interstitial H in amorphous In-Hf oxide (In:Hf = 5:1) (Fermi level at the conduction band minimum, against ½H2) was studied in HISS (remark: a learned potential made the glass; not checked against measurements; some of its traps are shallow in r2SCAN, and may ionise in a larger cell), where its standard deviation over sites of the formation energy (charge -1) equals 0.47 eV.
The recoil ejection of SiF from the surface of (110) face of silicon with F at a coverage of 4.8 nm⁻² substituting for H in an original termination of one H per outermost atom (kick along the outward normal to the group SiF as a whole, which has 3 Si-Si bonds to the surface and whose Si lies 1.29 Å below the highest atom, 1.25 nm² cell at 0 K, one trajectory after a recoil of 9.502 eV) was studied in r2SCAN molecular dynamics, where its gain in potential energy (at 8.55 fs) equals 0.91 eV, its gain in potential energy (at 17.49 fs) equals 2.47 eV, its gain in potential energy (at 27.99 fs) equals 4.22 eV, its gain in potential energy (at 41.49 fs) equals 5.66 eV, its gain in potential energy (at 56.49 fs) equals 6.37 eV and its gain in potential energy (at 75.99 fs) equals 6.92 eV.
one Pb atom on suspended single-layer 1H-MoSe$_2$ containing one Mo vacancy was studied in r2SCAN+rVV10 (remark: not checked against measurements; a trap on the path costs more to leave; leaving the opening costs more), where its barrier to pass through the sheet from where it lands equals 0.99 eV.
The reaction O-H* + SiH3Cl → O-SiH3* + HCl (first ligand exchange) on hydroxylated α-Al$_2$O$_3$(0001) surface with 15.3 nm⁻² of bridging OH (1.37 nm² cell) was studied in transition-state theory on HSE06-D3(BJ)//r2SCAN+rVV10 (remark: r2SCAN+rVV10 missed its lab check on barriers), where its log10 of the rate constant of crossing the barrier in s⁻¹ (from the adsorbed state, 300 °C) equals 6.1 and its log10 of the rate constant of crossing the barrier in s⁻¹ (from the adsorbed state, 400 °C) equals 7.0.
Within r2SCAN+rVV10, Be:HfO$_2$ in the non-polar Pbcn phase, with Be on 3.12% of cation sites and compensating V_O on 1.56% of O sites (clamped to the polar phase's (001) plane at 0% biaxial strain, in its own lowest orientation, one quasi-random Hf31BeO63 cell) is found to have an effective coordination number of Be of 3.0, a mean bond length of Be of 1.569 Å, an effective coordination number of Hf of 5.8, a mean bond length of Hf of 2.088 Å, an effective coordination number of O of 2.8 and a mean bond length of O of 2.065 Å.
Within PBEsol + Landauer transport, substitutional W on Sc sites at the Σ5 (310)[001] STGB in L1₂ Al$_3$Sc (0.95 solute atoms per nm²) (remark: the same calculation in r2SCAN missed its lab check on pure metals' clean boundaries; may not be converged) is found to have a specific resistance added to the clean boundary's of 0.080 fΩ m², a specific resistance of 1.84 fΩ m², a mean electron reflection probability of 51.6 % and a Landauer conductance per area of 0.2812 ×10¹⁵ S/m².
aqueous Si-Br bond breaking on post-halogen-etch Si (Si(SiH$_3$)$_3$-Br cluster) with HF as the attacking species (3 further explicit waters, etchant at 1 mol/L, associative path) was studied in ωB97M-V/SMD//B3LYP-D4 (remark: this method missed its lab check; no saddle was found, so a constrained structure stands in for it), where its Gibbs energy of the second transition state relative to the separated reactants (Si-Br breaks, 25 °C) equals -2.3 kJ/mol.
An O atom (bonded to 3 Ga; 2.85 Å from the defect) at an O vacancy holding one H (charge +1; as H on metal; the missing O was bonded to 1 In and 2 Ga; nearest metals Ga at 1.7 Å, In at 2.2 Å, Ga at 2.4 Å, In at 3.2 Å and Ga at 3.6 Å) in amorphous In-Ga oxide (In:Ga = 1:2) was studied in r²SCAN (remark: not checked against measurements; a learned potential made the glass; without the cell's charged background, about 0.2 eV higher per unit of positive charge; with the core hole its sign may differ), where its initial-state O 1s binding-energy shift (relative to its element's mean in the defect-free film) equals 0.17 eV and its initial-state O 1s binding-energy shift (relative to the same atom without the defect) equals 0.10 eV.
Within HSE, a tantalum-on-hafnium substitution neighboring an yttrium-on-hafnium substitution in ferroelectric orthorhombic hafnium oxide (charge +1, spin 1/2, about C1 symmetry, nucleus: Hf with 7 O at 2.05 to 2.21 Å, 2.15 Å from the atom with the most spin) (remark: the electron may be partly the host's own) is found to have a net spin on the atom (in its Voronoi cell) of -0.018 electrons, a net s spin on the atom (in its PAW sphere) of -0.001 electrons, a net p spin on the atom (in its PAW sphere) of -0.001 electrons and a net d spin on the atom (in its PAW sphere) of -0.018 electrons.
The band of the S-H stretch of weakly hydrogen-bonded SH bonded to Si and Zn (one mode per cell) at the reacting site after the step S-H* + SiMe3(NMe2) → S-SiMe3* + HNMe2 on (110) face of zinc-blende ZnS covered with one H$_2$S per outermost zinc atom, with one in three molecules dissociated into SH and H (1.2 nm² cell) was studied in GGA-PBEsol (remark: not checked against measurements; the product may have lower forms), where its infrared intensity (per cell, field normal to the surface) equals 19 km/mol.
Within r2SCAN on HSE06 geometries, a vanadium-on-indium substitution in cubic indium oxide (charge 0, spin 1, on the In site with 6 O at a mean 2.19 Å, about C2 symmetry, nucleus: In with 6 O at 2.12 to 2.25 Å, 3.82 Å from the atom with the most spin, mean of 2 alike) is found to have a quadrupole coupling eQVzz/h of ¹¹⁵In of -105 MHz and a net spin on the atom (in its Voronoi cell) of 0.000 electrons.
Mg on Si's site next to interstitial H in 4H-SiC (P63mc) (in its lowest form at each charge) was studied in HSE (remark: not checked against measurements), where its transition level above the valence band top at a hydrostatic volume change of -1.5% (0/-1) equals 0.722 eV, its transition level above the valence band top at a hydrostatic volume change of +1.5% (0/-1) equals 0.712 eV, its transition level above the valence band top at -2% biaxial strain in the (001) plane (0/-1) equals 0.709 eV, its transition level above the valence band top at +2% biaxial strain in the (001) plane (0/-1) equals 0.579 eV, its transition level above the valence band top at -1% strain under uniaxial stress along [100] in the most favourable orientation (0/-1) equals 0.687 eV and its transition level above the valence band top at +1% strain under uniaxial stress along [100] in the most favourable orientation (0/-1) equals 0.692 eV.
gaseous AsH(NEt2)2 (name: bis(diethylamino)arsine) was studied in r2SCAN-D4//ωB97X-D3(BJ) (remark: not checked against measurements), where its vertical ionization energy equals 7.07 eV and its adiabatic ionization energy equals 6.81 eV.
the C$_2$H$_2$ + O → CHC + OH reaction with all species adsorbed on Ir(100) was studied in r2SCAN+rVV10//rev-vdW-DF2 (remark: the same calculation in rev-vdW-DF2 missed its lab check), where its activation barrier from the separately adsorbed reactants equals 1.34 eV.
Within HSE, a ruthenium-on-titanium substitution in rutile titanium dioxide (charge 0, spin 1, about D2h symmetry, nucleus: Ti with 6 O at 1.91 to 1.99 Å, 3.59 Å from the atom with the most spin, mean of 4 alike) (remark: not checked against measurements) is found to have a quadrupole coupling eQVzz/h of ⁴⁷Ti of -18.5 MHz and a field-gradient asymmetry η of 0.28.
Within r²SCAN, an In atom (neighbours O at 2.06, 2.16, 2.23 and 2.27 Å; H at 1.87 Å; nearest metal In at 3.13 Å; 1.87 Å from the defect) at an O vacancy with one H 2.3 Å away (charge -1; as H on metal; the missing O was bonded to 3 In; the metals nearest to the vacant site are In at 1.3 Å, In at 2.0 Å, In at 2.5 Å, In at 3.7 Å and In at 3.8 Å) in amorphous In-Ga mixed oxide with a molar In-to-Ga ratio of 3:1 (remark: such values missed their lab check, which had only other elements; a learned potential made the glass; the structure isn't a minimum in HSE06; it may ionize in a larger cell; metals trap two of the electrons, and in HSE06 such forms are almost never as stable as charge +1; the sign means little, as η is near 1) is found to have a quadrupole coupling C_Q of ¹¹⁵In of 283 MHz and a field-gradient asymmetry η of 0.90.